{"compound": "C13H11BrO2S", "space_group": "P-1", "method": "r²SCAN+rVV10 shifted to the HSE06 gap", "long-wavelength refractive index": 1.83, "optical permittivity ε_opt": 3.36, "n at 589 nm": 1.89, "long-wavelength Δn": 0.135, "birefringence at a wavelength of 589 nm": 0.150, "Abbe number": 21}